Interstitial Mn (Mn_{i}) in aluminum antimonide (AlSb) (each chemical potential set to the energy per atom of the pure element) was studied in rev-vdW-DF2 with HSE06 band edges (remark: a lower state may be missing; not checked against measurements), where its formation energy (EF = Eg/2) equals 2.08 eV and its favoured charge state with the Fermi energy at the middle of the band gap equals 1 e.
An F atom (in F5Mo; bonded to Mo; F-Mo 1.85 Å) of reacted MoF6 (split into F5Mo (on Hf and O) and F (on Hf)) on fluorinated monoclinic HfO2(001), with 7.6 bridging F per nm² (coverage 0.95 per nm²) was studied in r²SCAN on r²SCAN+rVV10 geometries (remark: one of several forms of this termination; the surface is metastable, as it has a lower form; other products may be lower; less sure, as electrons probably drifted into a level that the hole pulls down), where its Bader charge of F with the core hole (hole charge included) equals 0.06 e and its ΔN_Bader of the adsorbate (core-hole state minus ground state, overestimates charge transfer) equals 0.38.
solution-phase oxidation of the Ge-Ge linkage of GeH(OH)2-GeH3 (a molecular cluster representing germanium) by H2O2 together with F⁻ in water (extra explicit H2O: 3, etchant: 1 M and preassociated, oxidation: multistep) was studied in PBE0-D3(BJ)/SMD//B3LYP-D4 (remark: this method missed its lab check; the change with temperature is unreliable; ωB97M-V's barriers for Ge and SiGe are far above those from measured etch rates), where its log₁₀(k_TST/s⁻¹) per bond (80 °C, [preassociated etchant] = 1 M) equals -5.0.
Within G0W0@ωB97X-D3(BJ)//ωB97X-D3(BJ), gaseous HfS2 (name: hafnium disulfide) (remark: not checked against measurements) is found to have a negative of the energy of occupied level 1 relative to vacuum, counted from the highest, degenerate levels grouped of 8.5 eV, a negative of the energy of occupied level 2 relative to vacuum, counted from the highest, degenerate levels grouped of 9.3 eV, a negative of the energy of occupied level 3 relative to vacuum, counted from the highest, degenerate levels grouped of 9.6 eV, a negative of the energy of occupied level 4 relative to vacuum, counted from the highest, degenerate levels grouped of 9.8 eV, a negative of the energy of occupied level 5 relative to vacuum, counted from the highest, degenerate levels grouped of 10.5 eV and a negative of the energy of occupied level 6 relative to vacuum, counted from the highest, degenerate levels grouped of 19.4 eV.
Within r²SCAN+rVV10, the reaction O-GeCl3* + NH3 → O-GeCl2(NH2)* + HCl (co-reactant's ligand exchange; following O-H* + GeCl4 → O-GeCl3* + HCl; the grafted Ge is bonded to one O of the surface) on hydroxylated α-cristobalite SiO2(101) (single silanols, 4.9 OH/nm²) (slab area 1.63 nm² per cell) is found to have an ε_HOMO of the product slab relative to the vacuum level after removal of any volatile product of -7.86 eV, a vacuum-aligned lowest empty level of the slab after reaction and purge of any gaseous product of -2.26 eV and an outward dipole moment change Δμ per cell after the reaction step, relative to the surface before it, excluding any gas-phase product of 0.17 e Å.
wurtzite CdSe (P63mc) with Br on 1.39% of the Se sites (2.4×10²⁰ cm⁻³) (periodic array of neutral dopants, at the undoped r2SCAN+rVV10 lattice, no spin-orbit coupling) was studied in TASK on r²SCAN geometries (remark: not checked against measurements), where its EF − E_CBM of the pure host at equal electron concentration with a homogeneous compensating background charge equals 0.687 eV.
Rh(PF3)2(ads) on Rh(100) was studied in rev-vdW-DF2 (remark: this method missed its lab check; a ligand is bound by another atom than usual), where its formation energy relative to Rh(s), HF(g), PH3(g) and H2(g) equals -5.44 eV.
Within r²SCAN+rVV10, Re_6 on clean W-terminated WC(0001) (most favorable lying-down configuration) is found to have a smallest Re-Re separation within the cluster of 2.45 Å, a shortest distance to a surface W atom of 2.47 Å, a net atomic charge summed over the cluster, Bader method of -2.12 e, a net spin magnetization of the cluster by Hirshfeld partitioning of 0.0 μ_B and an E_adh (vs. isolated cluster at its as-adsorbed geometry, positive if bound) of 24.19 eV.
the gas-phase addition MoO2(acac)2 + NH3 → Mo(NH2O)(acac)2(OH) (acac: acetylacetonate) was studied in ωB97X-D3(BJ), where its Hirshfeld charge q_Mo in reactant 1 equals 0.93 e, its reacting H-N bond distance in reactant 2 equals 1.01 Å and its second-reactant Mayer bond order for the H–N bond that undergoes reaction equals 1.00.
Y on Ca's site in CaF2 (Fm-3m) (net spin 0 μB at charge +1 and 1 μB at charge 0) was studied in DFT-r2SCAN (remark: one charge is never the lowest (negative U); this method missed its lab check), where its ε(0/+) − Ev equals 7.65 eV and its Ec − ε(0/+) equals 0.38 eV.
Within r²SCAN+rVV10, Si(100)(2×1)-Br (one Br atop each dimer atom) with 6.8 F per nm² substituted for Br (1.18 nm^2 surface supercell) (remark: this method missed its lab check on level shifts) is found to have a surface-modification-induced change in vacuum level relative to the electrostatic potential at the slab center of 0.76 eV.
Within DFT-r2SCAN, the V_B–F complex in hexagonal hafnium diboride (HfB2) (P6/mmm, no. 191) (F adjacent to 3 Hf and 4 B) (remark: rough, from a coarse k-mesh) is found to have a defect relaxation volume of 9.3 Å3.
Within r²SCAN+rVV10//rev-vdW-DF2, Zr(CH3C(CH2)CH3)I3 adsorbed on Al-terminated D023-ZrAl3(110) (remark: the same calculation in rev-vdW-DF2 missed its lab check) is found to have a formation energy relative to Zr(s), CH4(g), HI(g) and H2(g) of -3.73 eV.
The band of the rock of CH3 bonded to three Mo (mixed with the symmetric Mo-C stretch of CH3 bonded to three Mo; the lower in wavenumber of 2 such; one mode per cell) at the reacting site before the step Me* → CH2* + H* (earlier: Me is adsorbed alone) on bare (110)-oriented Mo (supercell cross-section 1.1 nm²) was studied in r²SCAN+rVV10 (remark: such values missed their lab check in r2SCAN+rVV10), where its ν̃_harm equals 453 1/cm.
Within PBEsol on r²SCAN+rVV10 geometries, a metal-ferroelectric-metal stack of (001)-oriented Pca2_1 Hf0.5Zr0.5O2 and Si-terminated CoSi2(001) at zero bias (8 cation planes thick, ordered alloy, fluorite-type CoSi2 strained to fit the film, abrupt single-domain model, polarization counted from cubic fluorite, with 1/2 O added and 1/2 H added for each outermost cation at its top interface, polarized toward the top interface) (remark: not checked against measurements; the electrode is strained by up to 5.1%; an electrode reconstructed; includes any change in the interface's reconstruction) is found to have a reaction energy for hydroxylating the stoichiometric interface from O2 and H2 at 0 K, uncorrected of -3.86 eV per OH added.
atomic Cl adsorbed on Si-terminated CoSi2(111) precovered with 1.3 iPr-amd per nm² (1.49 nm² cell, iPr-amd: N,N'-diisopropylacetamidinate) was studied in rev-vdW-DF2, where its d(Cl_ads–Si_surf), shortest equals 2.18 Å.
An O atom (bonded to 1 In, 1 Ga and 1 Zn; 2.91 Å from the defect) at interstitial H (charge -1; as H on metal; nearest metals Ga at 1.6 Å, Ga at 2.0 Å, Ga at 2.9 Å, In at 3.0 Å and Zn at 3.3 Å) in amorphous multicomponent oxide with In, Ga and Zn cations in a mole ratio of 1:3:6 was studied in DFT-r2SCAN (remark: not checked against measurements; a learned potential made the glass; usually not the lowest form at this charge; without the cell's charged background, about 0.2 eV higher per unit of positive charge; with the core hole its sign may differ), where its initial-state O 1s core-level binding energy shift relative to the O average in the defect-free film equals -0.41 eV and its initial-state O 1s core-level binding energy shift relative to the same atom in the defect-free structure equals -0.07 eV.
Within DFT-r2SCAN, Se incorporated on the O sublattice (SeO) in monoclinic zirconium oxide (at the O site with 4 Zr neighbors (average distance 2.21 Å), spin moment 0 μB in the +6 charge state and 1 μB in the +5 charge state, with the +6 charge state in a metastable structure) (remark: it has rearranged away from the named sites; one charge is never the lowest (negative U); an unsure charge correction; such energies were too low in their lab check) is found to have a vertical transition energy for radiative electron capture, initial charge state +6 of 1.21 eV.
Within DFT-r2SCAN, a Zn atom (bonded to 4 O at 1.89 to 2.47 Å) in amorphous indium zinc oxide with an atomic In:Zn ratio of 2:1 (pristine, quenched model 3) (remark: such values missed their lab check; a learned potential made the glass) is found to have a nuclear quadrupole coupling constant C_Q of ⁶⁷Zn of 47.7 MHz and an electric-field-gradient (EFG) asymmetry η of 0.38.
Within DD-RSH-CAM, Ca incorporated on the In sublattice (CaIn) in cubic ordered In0.25Al0.75As (P-43m, no. 215) (atomically ordered alloy) (remark: this charge state isn't settled) is found to have a r_min(Ca–As), charge state q = +1 of 2.79 Å, a calcium displacement from the lattice site in the +1 charge state of 0.31 Å, a r_min(Ca–As), charge state q = 0 of 2.77 Å, a calcium displacement from the lattice site in the 0 charge state of 0.31 Å, a r_min(Ca–As), charge state q = -1 of 2.74 Å and a calcium displacement from the lattice site in the -1 charge state of 0.02 Å.
C on O's site with added H near the interface of amorphous Al2O3 on β-Ga2O3(-201) (3.4 Å on the β-Ga2O3 side of interface 1) was studied in TASK (remark: one site in one model; a metastable level in HSE06; includes a wider rearrangement of the stack; the same calculation in HSE06 missed its lab check), where its ε(+3/+2) above the β-Ga2O3 valence band maximum equals 1.95 eV.
gaseous CH2I (name: iodomethyl radical) was studied in binary-encounter-Bethe (BEB) theory on G0W0 levels//ωB97X-D3(BJ) (remark: not checked against measurements), where its 70 eV total electron ionisation (EI) cross-section equals 8.31 Å², its 100 eV total electron ionisation (EI) cross-section equals 7.71 Å², its 200 eV total electron ionisation (EI) cross-section equals 5.70 Å², its 500 eV total electron ionisation (EI) cross-section equals 3.17 Å² and its 1000 eV total electron ionisation (EI) cross-section equals 1.88 Å².
An O atom (bonded to 1 Ga and 3 Zn; 3.12 Å from the defect) at an O vacancy holding one H (charge -1; as H on metal; the missing O was bonded to 2 Ga and 1 Zn; nearest metals Ga at 1.4 Å, Ga at 1.6 Å, Zn at 1.7 Å, Zn at 3.2 Å and Zn at 3.3 Å) in amorphous Ga-Zn oxide (Ga:Zn = 1:5) was studied in DFT-r2SCAN (remark: such values missed their lab check; a learned potential made the glass; it may ionize in a larger cell; metals trap two of the electrons, and in HSE06 such forms are almost never as stable as charge +1), where its C_Q (e²qQ/h) of ¹⁷O equals 1.51 MHz and its electric-field-gradient (EFG) asymmetry η equals 0.35.
An O atom (of a hydroxyl; neighbours In at 2.18 Å (which has 6 O), In at 2.19 Å (5 O), In at 2.32 Å (6 O); H at 0.983 Å; 0.98 Å from the defect) at interstitial H (charge +1; as a hydroxyl; nearest metals Zn at 2.3 Å, In at 2.4 Å, In at 2.4 Å, In at 2.6 Å and In at 3.7 Å) in amorphous indium zinc oxide with an atomic In:Zn ratio of 5:1 was studied in HSE06 ΔSCF on r²SCAN geometries (remark: a learned potential made the glass; without the cell's charged background, about 0.2 eV higher per unit of positive charge), where its O 1s core-level shift (CLS) from the mean O binding energy in the pristine film equals 1.63 eV.